With PBE, we obtain for cubic TiNbRu$_{2}$(110) in Fm$\bar{3}$m, no. 225 (6.6 Å thick) a calculated E$_{gap}$ of 0.0 eV. With PBE, we obtain for rhombohedral PdPtF$_{6}$(11$\bar{2}$0) in R$\bar{3}$, no. 148 (5.3 Å thick) a work function Φ of 7.7 eV. Calculations on rhombohedral Cd$_{2}$Zn$_{3}$S$_{4}$Te(11$\bar{2}$0) in R3m, no. 160 (6.1 Å thick) with PBE yield a conduction band minimum below the vacuum level of 3.9 eV. Calculations on hexagonal WTiSe$_{2}$Te$_{2}$ in P$\bar{6}$m2, no. 187 with optB88-vdW yield a density of states within about 0.4 eV of the Fermi energy of 0.437 states/eV per atom. With PBEsol, we obtain for trigonal InGaPAs(11$\bar{2}$0) in P3m1, no. 156 (6.1 Å thick) a calculated E$_{g}$^dir of 1.172 eV. Calculations on a sheet of NaGeI3 in P21/m (1 layer) with MACE-MPA-0+D3(BJ) (machine-learned potential) yield a cleavage energy E$_{cl}$ of 0.3 J/m². Calculations on tetragonal RuAl$_{2}$(110) in I4/mmm, no. 139 (8.9 Å thick) with MACE-MPA-0 (machine-learned potential) yield a surface energy σ of 1.4 J/m². Calculations on the (001) surface of Ni2GeSi in P21/m (5.7 Å film) with PET-OMat-S (machine-learned potential) yield a surface energy σ of 1.2 J/m². With HSE06@PBE, we obtain for trigonal Li$_{2}$SnN$_{2}$ in P$\bar{3}$m1, no. 164 a calculated E$_{gap}$ of 3.1 eV. With r2SCAN+D3(BJ), we obtain for monoclinic ScAl$_{3}$O$_{6}$ in Cm, no. 8 a calculated largest gap near E$_{F}$ of 4.936 eV and a calculated energy separation between the highest filled and lowest empty states of 4.936 eV. Calculations on neutral O in an interstitial position in C49 hafnium disilicide (Hf-rich limit, 30-atom supercell) with LAK (remark: doubtful: it includes the strain energy of another functional's geometry) yield a defect formation enthalpy ΔH$_{f}$ of -1.0 eV. With PBEsol, we obtain for a neutral O vacancy (site 1 of 6) in orthorhombic Ta$_{3}$NbO$_{10}$ in Amm2, no. 38 (28-atom host supercell, chemical potentials taken from the elemental phases) (remark: doubtful: it includes the strain energy of another functional's geometry) a defect formation enthalpy ΔH$_{f}$ of 6.5 eV.